When the gas-phase reaction SiH3(iPr) → SiH2 + C3H8 is calculated with transition-state theory on r²SCAN-D4//PBE0-D3(BJ) (remark: not checked against measurements), the log10 of the high-pressure rate constant in s⁻¹ (200 °C) is -15.5, the log10 of the high-pressure rate constant in s⁻¹ (300 °C) is -10.5 and the log10 of the high-pressure rate constant in s⁻¹ (400 °C) is -6.9.
When Hf0.5Zr0.5O2:Sn (Pca2₁, Sn on 6.25% of cation sites) ((001)-oriented film, ε = +2% (biaxial), one Hf15Zr15Sn2O64 special quasirandom structure, monodomain, x1 along the long cell axis, x3 along P referenced to fluorite) is calculated with r2SCAN (remark: not checked against measurements), the piezoelectric constant d33,f of a clamped film (along its normal) is -6.96 pm/V.
When an isolated system of one neutral silver atom and one neutral bismuth atom (bismuth projectile, silver target at rest, energies in the laboratory system, classical scattering by the repulsive branch of the lowest state identified) is calculated with scalar-relativistic r²SCAN (remark: not checked against measurements), the nuclear stopping cross section (at 294 eV) is 770 eV Å², the nuclear stopping cross section (at 881 eV) is 1530 eV Å², the nuclear stopping cross section (at 2937 eV) is 2940 eV Å² and the nuclear stopping cross section (at 8812 eV) is 4960 eV Å².
When La3TlC (Pm-3m) (r2SCAN structure) is calculated with r²SCAN + spin-orbit coupling, the product ρλ of resistivity and mean free path (constant mean free path) is 36.4 ×10⁻¹⁶ Ω m².
We ran HSE06 on an O vacancy in a stack of amorphous SiO2 between Ru(0001) electrodes with 1.1 more O per nm² (6.0 Å from the electrode's outer plane at interface 1, in the amorphous SiO2, at a site bonded to 2 Si, 10.5×10¹³ per cm²) (remark: one site in one model; run without spin) and found that its charge state at the electrode's Fermi level is 0.00 e, its number of Bader electrons that the electrode gains from the defect is 0.00 and its shortest distance across the vacancy, Si-Si is 2.37 Å.
When the ligand transfer F* + AlCl(CH3)2 → CH3* + AlFCl(CH3), which hands CH3 to a top Hf atom (originally bonded to 5 F and 3 O; already with 1 CH3 in place of as many F) on fluorinated monoclinic HfO2(-111), with 18.3 F per nm² (1.31 nm² cell) is calculated with r²SCAN+rVV10 (remark: not checked against measurements; a surface atom is also pulled from its site; the starting surface has a lower form; the surface is metastable, as it has a lower form), the reaction energy (from the separated reactants to the adsorbed products, before desorption) is -1.03 eV.
We ran ωB97M-V//ωB97X-D3(BJ) on gaseous TiCp(NH2)⁻ (anion of: amido(cyclopentadienyl)titanium) (remark: a ground state's spin is unsure; spin-contaminated; more diffuse functions might bind the anion more; the ion is at best metastable) and found that its ground-state spin multiplicity is 2.
We ran r²SCAN+rVV10 on Al6 on θ-TaN(0001) terminated by a full NH layer in place of the next N (most favorable adsorption geometry found, cluster unreacted with the surface) (remark: this method missed its lab check; rests on an intact structure that is metastable against reacting with the surface; the program warned about an electronic state; the slab's magnetism may be an artefact; an idealized termination) and found that its energy to split into adsorbed clusters of 4 and 2 atoms is -0.88 eV.